Ge1 Ir1 Pt1 Si1 in Pm / r2SCAN meta-GGA / average nearest-neighbor distance at the 10-coordinate Ir site: 2.672 angstrom
Co1 Ir2 Pt1 Si4 in Pm / DFT (PBEsol) / average nearest-neighbor distance at the 10-coordinate Ir site: 2.616 angstrom